{"compound": "aluminum at a Σ5 coincidence-site-lattice symmetric tilt boundary in fcc Cu, (210) plane and [001] tilt axis", "system": "substitutional solute on the Cu site, 1.17 atoms nm⁻²", "method": "PBEsol + Landauer transport", "remark": "the same calculation in r2SCAN missed its lab check on pure metals' clean boundaries; may not be converged", "specific resistance added to the clean boundary's [fΩ m²]": -0.012, "specific resistance [fΩ m²]": 0.127, "mean electron reflection probability [%]": 12.8, "Landauer conductance per area [×10¹⁵ S/m²]": 1.011}
{"compound": "aluminum at a Σ5 coincidence-site-lattice symmetric tilt boundary in fcc Rh, (210) plane and [001] tilt axis", "system": "substitutional solute on the Rh site, 1.24 atoms nm⁻²", "method": "PBEsol + Landauer transport", "remark": "the same calculation in r2SCAN missed its lab check on pure metals' clean boundaries; may not be converged", "specific resistance added to the clean boundary's [fΩ m²]": 0.074, "specific resistance [fΩ m²]": 0.391, "mean electron reflection probability [%]": 47.8, "Landauer conductance per area [×10¹⁵ S/m²]": 1.222}
{"compound": "W substituting for Ru at the Σ3 (112)[1-10] symmetric tilt grain boundary in CsCl-type RuAl", "system": "1.15 solute atoms per nm²", "method": "LAK + Landauer transport", "remark": "the same calculation in r2SCAN missed its lab check on pure metals' clean boundaries; may not be converged", "specific resistance added to the clean boundary's [fΩ m²]": 0.177, "specific resistance [fΩ m²]": 0.873, "mean electron reflection probability [%]": 54.4, "Landauer conductance per area [×10¹⁵ S/m²]": 0.6224}
{"compound": "Sn guest atoms at the symmetric (11-21)[1-100] tilt boundary of hcp Ru", "system": "substitutional solute on the Ru site, 4.77 atoms nm⁻²", "method": "r2SCAN + Landauer transport", "remark": "this method missed its lab check on pure metals' clean boundaries; the solute changed the boundary's structure; may not be converged", "specific resistance added to the clean boundary's [fΩ m²]": 0.309, "specific resistance [fΩ m²]": 0.705, "mean electron reflection probability [%]": 52.6, "Landauer conductance per area [×10¹⁵ S/m²]": 0.7454}
{"compound": "F-decorated asymmetric Σ75 (3 -4 0)/(2 -11 10) grain boundary (52.2°) in bcc Mo", "system": "lowest-energy solute arrangement identified, 1.34 per nm²", "method": "PBEsol + Landauer transport", "remark": "the same calculation in r2SCAN missed its lab check on pure metals' clean boundaries", "specific resistance added to the clean boundary's [fΩ m²]": 0.078, "specific resistance [fΩ m²]": 0.984, "mean electron reflection probability (incident from the (3 -4 0) grain) [%]": 54.8, "mean electron reflection probability (incident from the (2 -11 10) grain) [%]": 54.1, "Landauer conductance per area [×10¹⁵ S/m²]": 0.5536}
{"compound": "substitutional Al on Ni sites at the Σ27 (1 -4 1)/(-11 -4 5) asymmetric grain boundary (35.4°) of CsCl-type NiAl", "system": "most stable configuration found, antisite areal density 7.66 nm⁻²", "method": "r2SCAN + Landauer transport", "remark": "this method missed its lab check on pure metals' clean boundaries; includes any change in the boundary's own structure; may depend on the cell's size", "specific resistance added to the clean boundary's [fΩ m²]": 0.541}